Simulation summary

r²SCAN predicts that a B substitutional on Si neighboring a N substitutional on C in 4H-silicon carbide (4H polytype, charge 0, on the Si site with 4 C at 1.89 to 1.90 Å and the C site with 4 Si at 1.88 to 1.90 Å, atom: B with 3 C at 1.66 Å, part of the defect) has a ground-state partial charge on boron from Bader analysis of 1.79 e.

rev-vdW-DF2 predicts that the reaction Ir(MeCp)* + H* → Ir* + MeCpH* on Ir(211) (MeCpH: 1-methylcyclopentadiene) (remark: the saddle is only one stage's, and another may be higher; the barrier may be too low, as DFT didn't follow the whole path; DFT didn't follow the whole path) has an iridium-carbon distance in the activated complex (bond being broken) of 3.42 angstrom, a C–H distance in the transition state, forming bond of 1.10 angstrom, a rigid-slab imaginary frequency at the first-order saddle point, given as a positive number of 43 cm^-1, a q_Bader(ads) at the TS of -0.13 e and a zero-point energy correction to the forward activation energy of 0.10 eV.

r²SCAN+rVV10 predicts that polar orthorhombic (Pca21) Hf0.5Zr0.5O2 with La on 12.5% of the cation sites, Si on 6.25% of the cation sites and compensating vacancies on 3.12% of the O sites (stress-free, one quasi-random Hf13Zr13La4Si2O62 cell) has a mean static dielectric constant at fixed strain of 25.1, a static dielectric tensor component ε_11 at fixed strain, with 1 along the long axis a of 24.6, an ε_b at fixed strain (static) of 24.0 and a static dielectric constant parallel to the polarization axis c at constant strain of 26.7.

a collision-limit estimate on r²SCAN-D4//PBE0-D3(BJ) gives the gas-phase reaction TiCp(OiPr)3 → TiCp(OiPr)2 + OiPr (remark: not checked against measurements) a log10 k_∞ (s⁻¹), upper bound, 200 °C of -20.3, a log10 k_∞ (s⁻¹), upper bound, 300 °C of -13.2 and a log10 k_∞ (s⁻¹), upper bound, 400 °C of -8.3.

r²SCAN predicts that GaN in the flat-layer P6_3/mmc-type hexagonal structure (planarity imposed), 16.7% of cation sites occupied by Sc (epitaxially strained to the (0001) plane of the wurtzite phase at -1% biaxial strain, single Ga40Sc8N48 SQS) (remark: not checked against measurements) has an a-axis lattice constant of 3.209 angstrom and a c of 5.141 angstrom.

PBEsol ΔSCF on r²SCAN+rVV10 geometries gives an F atom (bonded to Ru of the surface; one of 3 alike) of reacted ClF3 (split into Cl (on Ru) and 3 × F (on Ru)) on 0.25 ML O(hcp)/Ru(0001)-(2×2) (adsorbed at an areal density of 0.99/nm²) (remark: not checked against measurements; other products may be lower) a F 1s BE shift (adsorbate-free surface's work function added, ref. average of the inequivalent Cl-bonded F atoms in ClF3 gas) of -5.69 eV.

r²SCAN+rVV10 gives the reaction Si2H6(g) + Cl* → SiH3* + SiH3Cl(g) (exchange with a surface group; the two bonds swap partners) at a surface Ge atom on Cl-covered Ge(111) (1.25 nm² cell) a new Si-Ge bond length in the product of 2.41 angstrom.

r²SCAN-D4//ωB97X-D3(BJ) predicts that gaseous C5Me5 (name: pentamethylcyclopentadienyl radical) has an IP_ad of 6.61 eV.

DD-RSH-CAM predicts that an Au substitutional on Si in sinoite (disilicon dinitride oxide) has a 300 K emission peak width (FWHM) for capture of a VBM hole by the -2 charge state of 0.64 eV.

ωB97M-V//ωB97X-D3(BJ) predicts that gaseous InCl2(dmp) (name: dichloro(3-dimethylaminopropyl)indium) (remark: not checked against measurements) has a vertical IE of 9.35 eV, an IP_ad of 8.38 eV, an adiabatic electron affinity (AEA) of 0.66 eV and an anion VDE of 2.29 eV.

HSE06 predicts that an Ir interstitial defect in sapphire (alumina) (net spin moment: 0 μB for charge -1, 1 μB for charge -2) (remark: the same atoms are lower as another defect; one vibration describes it poorly; from an extrapolated curve; such values missed their lab check) has a Huang-Rhys parameter for charge state -2, from the relaxed geometry of charge state -1 of 78.

rev-vdW-DF2 with spin-orbit coupling gives monolayer α-In2Se3 (tetrahedral side up) atop monolayer α-In2Se3 (tetrahedral side down) in the AbBcA BaCcB arrangement (under +4% biaxial strain, stacking listed bottom to top, anions in uppercase) (remark: not checked against measurements; rough, as the gap is nearly or fully closed) a valence band edge E_v relative to the upper vacuum level (at fractional position 0.48 along the line from Γ to K) of -5.213 eV, a contribution of layer 1 from the bottom to the valence band maximum of 51 %, a contribution of layer 2 from the bottom to the valence band maximum of 49 %, a CBM energy at the Γ point referenced to the top-surface vacuum level of -5.171 eV, a layer 1 character of the conduction-band minimum (bottom layer = 1) of 51 % and a layer 2 character of the conduction-band minimum (bottom layer = 1) of 49 %.

HSE06 on r²SCAN geometries predicts that an O vacancy (charge +1; the missing O was bonded to 3 In and 1 Zn; nearest metals In at 1.4 Å, In at 2.5 Å, In at 2.6 Å, Zn at 2.6 Å and Zn at 3.6 Å) in amorphous In-Ga-Zn oxide (In:Ga:Zn = 2:1:1) (remark: not checked against measurements; a learned potential made the glass; it may ionize in a larger cell; this form is never the stable one in HSE06) has an rms width of the whole ESR spectrum from In, Ga and H hyperfine coupling of 440.6 mT, an rms width of the whole ESR spectrum from In, Ga and H hyperfine coupling with the dominant nucleus omitted of 65.2 mT and a spin-density participation ratio normalised to a cell of about 170 atoms of 0.052.

LAK on r²SCAN geometries predicts that an O atom (neighbours Ga at 1.83 Å (which has 4 O), Ga at 1.88 Å (3 O), Ga at 1.90 Å (4 O); 3.08 Å from the defect) at an O vacancy holding one H (charge 0; as H on metal; the missing O was bonded to 3 Ga; nearest metals Ga at 1.9 Å, Ga at 1.9 Å, Ga at 2.0 Å, Ga at 3.3 Å and Ga at 3.3 Å) in amorphous In-Ga-Zn-O (In:Ga:Zn = 1:3:2) (remark: not checked against measurements; a learned potential made the glass; it may ionize in a larger cell; this form is never the stable one in HSE06) has an isotropic ¹⁷O hyperfine constant a_iso of -81.0 MHz, a smallest-magnitude ¹⁷O A-tensor principal component of -73.0 MHz, an intermediate-magnitude principal value of the ¹⁷O hyperfine tensor of -74.0 MHz and a principal value of A(¹⁷O) with the largest magnitude of -97.0 MHz.

PBEsol ΔSCF on r²SCAN geometries predicts that a H interstitial defect in tungstenite (tungsten disulfide) [P6_3/mmc, #194] (2H polytype, at the measured lattice, charge -1, atom: S with 3 W at 2.37 to 2.40 Å, 4.4 Å from the defect) (remark: such values missed their lab check, which had only other elements) has a S 2p XPS chemical shift relative to the defect-free host of -0.42 eV.

B2GP-PLYP-D3(BJ)//ωB97X-D3(BJ) gives gaseous Nb(OMe) (name: methoxoniobium) (remark: the singlet is spin-contaminated, so the true gap may differ much) an E_el(S = 0) − E_el(S = 2) of 0.49 eV.

HSE06-D3(BJ)//r²SCAN+rVV10 gives the etch step (*O)2SiF2 + H2(g) → (*O)SiHF2 + *OH (H2 breaking the Si-O back bond; once the site has reacted with 1 HF) on (101) surface of α-cristobalite SiO2 with a single-silanol density of 4.9 nm⁻² (1.63 nm² supercell) a calculated HOMO–LUMO gap of the thin slab before the step, including surface states of 7.72 eV, a vacuum-aligned HOMO level of the starting slab of -9.16 eV, an energy of the lowest unoccupied state of the initial slab, referenced to vacuum of -1.44 eV, a calculated E_g of the thin slab at the TS, surface states included of 7.56 eV and a calculated post-reaction thin-slab bandgap (products adsorbed, surface states included) of 7.67 eV.

PBE0-D3(BJ) predicts that gaseous InH3(SMe2) has a shortest In-H distance, centre to ligand of 1.732 angstrom, an upper end of the range of central In to ligand H distances of 1.746 angstrom, a distance from the central In to the ligand S atom of 2.721 angstrom, an intrinsic atomic orbital partial charge on the central indium of 0.33 e and a QTAIM charge on the central In of 1.07 e.

r²SCAN ΔSCF on r²SCAN+rVV10 geometries gives a W atom (in C5O5W; bonded to 5 C, and to 3 Cu of the surface) of reacted W(CO)6 (split into C5O5W (on Cu) and CO (on Cu)) on bare Cu(111) (coverage 1.14 per nm²) (remark: its lab check passed, but had no case like this; its calibration, in a metal, may not carry over; other products may be lower; less sure for a transition metal in a compound) a W 4f7/2 core-electron binding energy (CEBE) from E_F on a scale anchored to one measured line of 31.21 eV.

r²SCAN+rVV10 predicts that the reaction Cl* + H* → HCl(g) (recombinative desorption) at the two atoms of one dimer (Si-Cl and Si-H) on otherwise clean Si(001)-2×1, strained by −1.5% in its plane (2.29 nm² cell) has a zero-point vibrational contribution to the energy of reaction to the separated products of -0.08 eV.

ωB97M-V//ωB97X-D3(BJ) gives the gas-phase dissociation SnMeBr3 → SnMeBr2 + Br (remark: not checked against measurements) a BDE(0 K) of 3.13 eV.

HISS predicts that a Si dangling bond (backed by two Si and one Ge) near the interface of HfO2/SiO2 on Si0.5Ge0.5(001) strained to Si (0.6 Å into the Si0.5Ge0.5 from interface 4, the lower (001) face of Si0.5Ge0.5 against SiO2) (remark: one site in one model; the same calculation in HSE06 failed its lab check on Si and SiC) has an energy of the 0/-1 transition level relative to the valence-band edge of Si0.5Ge0.5 of 0.59 eV.

ωB97M-V/SMD//B3LYP-D4 with no outer waters gives the aqueous [Ru(C6H15NO3)(H2O)3]³⁺ ion (octahedral, doublet, ligand bound by 2 alcohol OH and 1 amine N, protonated at alcohol O and coordinated alcohol O ×2; ligand, in any protonation state: triethanolamine) an IAO partial charge of Ru of 1.33 e, an intrinsic atomic orbital charge on the triethanolamine ligand of 1.07 e, a mean q_IAO per H₂O ligand of 0.20 e, an IAO charge on the most positive H of 0.456 e and a net spin population (α − β) on Ru of 0.91.

r²SCAN with a full core hole predicts that a random O atom in amorphous InZnO_x (In/Zn = 1/3) (no defects) (remark: such values missed their lab check; a learned potential made the glass) has a site-averaged O K-edge NEXAFS centroid for the 6 atoms with a first coordination shell of 2 In and 2 Zn (528–548 eV window, 1 eV broadening, calibrated to the experimental peak position of ZnO) of 538.45 eV, a site-averaged O K-edge NEXAFS centroid for the 3 atoms with a first coordination shell of 3 In and 1 Zn (528–548 eV window, 1 eV broadening, calibrated to the experimental peak position of ZnO) of 538.28 eV, a site-averaged O K-edge NEXAFS centroid for the 11 atoms with a first coordination shell of 1 In and 3 Zn (528–548 eV window, 1 eV broadening, calibrated to the experimental peak position of ZnO) of 538.54 eV and a normalized first moment of the O K-edge absorption spectrum over 528–548 eV (1 eV broadening, calibrated to the measured ZnO peak, 6-site average for O bound to 4 Zn) of 538.66 eV.